First-principles data

## BaSr3Ni4Si4 in I4mm, tetragonal, ε_biax = +0.75% in the (100) plane
r²SCAN results
min. optical phonon freq. at Γ (imag. as negative): 71.19 1/cm